DFT results

amorphous InGaZnO4, O atom (bonded to 1 In, 2 Ga and 1 Zn at 1.83 to 2.15 Å), defect-free, quenched sample 2 by DFT (r2SCAN) (remark: such values missed their lab check; a learned potential made the glass) → C_Q(¹⁷O) -2.72 MHz, asymmetry parameter η of the electric field gradient tensor 0.61